Relaxed structures from a DFT study of gaseous ScH(NEtMe)2; name: bis(ethylmethylamido)hydridoscandium

They can include metastable forms and fragments. An ion may have rearranged or come apart. Learned potentials proposed many of the starting structures.

The neutral form of ScH(NEtMe)2 (6 C, 17 H, 2 N and 1 Sc atoms, singlet), relaxed in ωB97X-D3(BJ):
26
pbc="F F F"
Sc -1.17 0.915 0.171
H -2.378 2.34 0.165
C 0.82 -1.714 1.375
C 0.046 -0.984 2.462
N -0.789 0.064 1.919
C -1.559 0.745 2.949
H 1.455 -1.015 0.806
H 1.472 -2.491 1.803
H 0.131 -2.206 0.668
H -0.573 -1.714 3.025
H 0.757 -0.561 3.202
H -2.176 1.554 2.509
H -2.253 0.06 3.475
H -0.911 1.215 3.715
C 1.994 -0.21 -2.291
C 0.528 -0.604 -2.098
N -0.302 0.45 -1.543
C -0.622 1.499 -2.502
H 2.577 -1.05 -2.704
H 2.099 0.64 -2.982
H 2.444 0.081 -1.328
H 0.48 -1.48 -1.432
H 0.109 -0.938 -3.07
H 0.27 2.043 -2.866
H -1.159 1.105 -3.387
H -1.287 2.257 -2.041

The cation of ScH(NEtMe)2 (6 C, 17 H, 2 N and 1 Sc atoms, charge +1, doublet), relaxed in ωB97X-D3(BJ):
26
pbc="F F F"
Sc 0.18 -0.616 1.106
H 0.815 -1.118 2.72
C 1.735 1.499 0.728
C 2.341 0.707 -0.431
N 1.706 -0.588 -0.541
C 2.148 -1.428 -1.617
H 0.651 1.693 0.578
H 1.922 1.011 1.706
H 2.184 2.498 0.812
H 2.229 1.246 -1.391
H 3.429 0.562 -0.288
H 3.249 -1.515 -1.618
H 1.694 -2.425 -1.551
H 1.861 -0.965 -2.581
C -1.561 0.064 -1.544
C -2.454 0.079 -0.309
N -1.675 -0.227 0.879
C -2.42 -0.258 2.133
H -2.133 0.285 -2.456
H -0.763 0.826 -1.471
H -1.095 -0.928 -1.687
H -2.937 1.068 -0.202
H -3.269 -0.658 -0.425
H -2.884 0.718 2.355
H -1.742 -0.502 2.976
H -3.21 -1.028 2.119

The anion of ScH(NEtMe)2 (6 C, 17 H, 2 N and 1 Sc atoms, charge -1, doublet), relaxed in ωB97X-D3(BJ):
26
pbc="F F F"
Sc -1.578 0.694 0.091
H -2.239 2.487 0.288
C 1.242 -1.066 1.382
C 0.212 -0.706 2.446
N -0.916 -0.013 1.892
C -1.886 0.325 2.908
H 1.582 -0.16 0.856
H 2.119 -1.57 1.823
H 0.801 -1.737 0.628
H -0.108 -1.639 2.969
H 0.71 -0.09 3.234
H -2.752 0.856 2.465
H -2.293 -0.568 3.432
H -1.471 1.001 3.691
C 1.644 -0.771 -2.378
C 0.122 -0.687 -2.173
N -0.35 0.519 -1.538
C -0.134 1.708 -2.329
H 1.93 -1.744 -2.816
H 2.003 0.017 -3.06
H 2.173 -0.653 -1.419
H -0.199 -1.553 -1.565
H -0.363 -0.827 -3.168
H 0.936 1.995 -2.432
H -0.538 1.609 -3.364
H -0.646 2.57 -1.864

The neutral form of Sc(NEtMe)2 (6 C, 16 H, 2 N and 1 Sc atoms, doublet), relaxed in ωB97X-D3(BJ):
25
pbc="F F F"
Sc 0.998 0.611 -0.024
C 1.798 -2.394 2.19
C 1.301 -0.946 2.197
N 0.217 -0.654 1.269
C -1.03 -1.303 1.605
H 1.007 -3.088 2.51
H 2.116 -2.689 1.177
H 2.651 -2.521 2.875
H 2.171 -0.291 1.947
H 1.022 -0.655 3.231
H -1.341 -1.078 2.646
H -0.982 -2.405 1.511
H -1.831 -0.956 0.938
C -2.185 0.607 -1.467
C -1.189 1.494 -2.2
N 0.109 1.47 -1.565
C 1.078 2.314 -2.241
H -1.835 -0.438 -1.445
H -3.172 0.624 -1.957
H -2.316 0.946 -0.426
H -1.58 2.532 -2.24
H -1.108 1.163 -3.257
H 1.258 2.003 -3.29
H 0.778 3.381 -2.255
H 2.064 2.273 -1.73

The cation of Sc(NEtMe)2 (6 C, 16 H, 2 N and 1 Sc atoms, charge +1, singlet), relaxed in ωB97X-D3(BJ):
25
pbc="F F F"
Sc -0.191 0.043 -0.262
C -2.626 -0.912 -0.334
C -1.931 -1.875 0.64
N -0.531 -1.503 0.82
C 0.203 -2.355 1.741
H -2.651 0.137 0.038
H -3.682 -1.174 -0.477
H -2.193 -0.945 -1.359
H -2.019 -2.904 0.245
H -2.471 -1.853 1.605
H 0.218 -3.402 1.392
H 1.245 -2.01 1.827
H -0.247 -2.336 2.749
C -0.116 2.278 -1.621
C 1.307 2.203 -1.047
N 1.47 1.001 -0.233
C 2.783 0.859 0.371
H -0.258 3.179 -2.232
H -0.35 1.438 -2.312
H -0.897 2.355 -0.832
H 1.494 3.111 -0.446
H 2.029 2.214 -1.884
H 2.827 -0.064 0.97
H 3.011 1.709 1.038
H 3.575 0.805 -0.397

The anion of Sc(NEtMe)2 (6 C, 16 H, 2 N and 1 Sc atoms, charge -1, singlet), relaxed in ωB97X-D3(BJ):
25
pbc="F F F"
Sc 0.213 -1.353 1.344
C 1.651 2.495 1.135
C 1.219 1.297 0.277
N 1.606 0.004 0.79
C 3.028 -0.234 0.763
H 1.246 2.39 2.155
H 1.282 3.443 0.705
H 2.748 2.567 1.212
H 0.117 1.321 0.19
H 1.61 1.445 -0.758
H 3.242 -1.275 1.064
H 3.606 0.419 1.451
H 3.459 -0.093 -0.255
C -2.294 0.233 -1.563
C -1.269 -0.89 -1.34
N -1.277 -1.467 -0.016
C -2.456 -2.251 0.269
H -2.202 0.657 -2.579
H -2.14 1.043 -0.832
H -3.328 -0.131 -1.445
H -1.437 -1.677 -2.111
H -0.259 -0.487 -1.537
H -2.614 -3.058 -0.481
H -3.393 -1.655 0.309
H -2.358 -2.743 1.254

The neutral form of ScH(NEtMe) (3 C, 9 H, 1 N and 1 Sc atoms, doublet), relaxed in ωB97X-D3(BJ):
14
pbc="F F F"
Sc 1.955 -0.175 -0.328
H 3.254 -1.249 -1.122
C 0.396 1.559 0.897
C -0.651 0.551 0.409
N 0.002 -0.518 -0.314
C -0.904 -1.521 -0.819
H 1.126 1.09 1.595
H -0.051 2.391 1.458
H 0.941 2.03 0.05
H -1.214 0.172 1.288
H -1.389 1.087 -0.224
H -1.646 -1.096 -1.526
H -0.345 -2.303 -1.357
H -1.473 -2.018 -0.007

The cation of ScH(NEtMe) (3 C, 9 H, 1 N and 1 Sc atoms, charge +1, singlet), relaxed in ωB97X-D3(BJ):
14
pbc="F F F"
Sc 1.794 0.055 -0.628
H 2.598 -1.15 0.381
C 0.547 1.413 0.945
C -0.554 0.494 0.37
N -0.013 -0.42 -0.643
C -0.942 -1.422 -1.139
H 1.344 0.858 1.493
H 0.127 2.091 1.699
H 0.994 2.107 0.193
H -0.987 -0.081 1.206
H -1.35 1.126 -0.06
H -1.798 -0.945 -1.647
H -0.436 -2.081 -1.859
H -1.325 -2.043 -0.312

The anion of ScH(NEtMe) (3 C, 9 H, 1 N and 1 Sc atoms, charge -1, singlet), relaxed in ωB97X-D3(BJ):
14
pbc="F F F"
Sc -1.139 -1.814 1.609
H -1.041 -0.952 3.303
C 1.256 1.119 0.081
C -0.222 0.758 0.294
N -0.549 -0.632 0.073
C -0.477 -1.039 -1.308
H 1.575 0.93 -0.958
H 1.892 0.511 0.744
H 1.441 2.186 0.298
H -0.845 1.417 -0.356
H -0.491 1.017 1.335
H -0.831 -2.08 -1.415
H 0.549 -1.01 -1.735
H -1.118 -0.409 -1.966
